Q: What does PBEsol give for a neutral Si vacancy (site 1 of 2) in GeSi5N8 (space group I-4) (28-atom cell, from the pure elements) (remark: doubtful: it includes the strain energy of another functional's geometry)?
A: The E_form is 10.51 eV.

Task: estimate the PBE result for a neutral Hg vacancy in Mg5Hg3 (space group P63/mcm) (32-atom cell, Hg-rich).
Answer: E_form 1.08 eV